C12H7BrN2O2S (space group #2)
functional: r2SCAN+rVV10
m_e*: 7.10 m₀

C14H14B2N2O12Pt (space group #2)
functional: r2SCAN+rVV10 shifted to the HSE06 gap
refractive index n (λ → ∞): 1.76
ion-clamped dielectric constant: 3.09
index of refraction at 589 nm: 1.80
birefringence Δn at long wavelengths: 0.401
double refraction for 589 nm light: 0.444
Abbe value: 25

CuOsF6 (space group R-3)
functional: r2SCAN meta-GGA
total magnetic moment per atom: 0.4 μ_B/atom

Be2K2O15Si6 (space group #36)
functional: r2SCAN meta-GGA
mean K Bader volume: 19.9 Å^3
mean Be Bader volume: 1.3 Å^3
mean Si Bader volume: 2.8 Å^3
mean O Bader volume: 17.5 Å^3

AlBa2Pt6Si (space group #166)
functional: r2SCAN meta-GGA
Ba 5d PDOS at E_F (states/eV/Ba atom): 0.40
Pt 5d PDOS at E_F (states/eV/Pt atom): 0.46
Al 3p PDOS at E_F (states/eV/Al atom): 0.37
Si 3p PDOS at E_F (states/eV/Si atom): 0.87

Tb2DyYN4 (space group P2/m)
functional: r2SCAN meta-GGA
ΔE(VB1–VB2): 0.00 eV

HfMg2Ti (space group #160)
functional: r2SCAN meta-GGA
remark: metallic, and in good metals electrons carry most of the heat
bulk modulus divided by modulus of rigidity: 1.65
compressional wave velocity: 4.76 km s⁻¹
transverse elastic wave velocity v_t: 2.75 km s⁻¹
average sound speed v_avg: 3.06 km s⁻¹
Debye temperature (Θ_D): 329 K
minimum phonon thermal conductivity: 0.75 W/(m K)

C6H13CdNO9 (space group #4)
functional: r2SCAN+rVV10 shifted to the HSE06 gap
photon energy hν at the 1 per micron onset of direct absorption: 6.77 eV
theoretical absorption onset energy minus bandgap: 0.36 eV
photon energy hν at the 10 per micron onset of direct absorption: 7.26 eV
linear absorption coefficient (direct transitions, 589 nm): 0.00 per μm
limiting efficiency of a 0.5-micrometre-thick solar cell based on the direct absorption spectrum: 0.0 %

MoNi9Sn2 (space group #123)
functional: r2SCAN meta-GGA
density of states at the Fermi level: 0.79 per eV per atom

LaPdAg (space group Pnma)
functional: r2SCAN meta-GGA
absorption cross section per particle volume (C_abs/V) for a small sphere immersed in water, 400 to 700 nm: 19 μm²/μm³
absorption cross section per particle volume (C_abs/V) for a small sphere immersed in water, 700 to 1350 nm: 7.2 μm²/μm³

SnRuSbO6 (space group P42nm)
functional: r2SCAN meta-GGA
average Bader charge of Sn: 2.61 e
average Bader charge of Ru: 1.65 e
average Bader charge of Sb: 3.03 e
average Bader charge of O: -1.21 e

In3La2Zn (space group #8)
functional: r2SCAN meta-GGA
average Bader charge of La: 1.29 e
average Bader charge of Zn: -0.46 e
average Bader charge of In: -0.71 e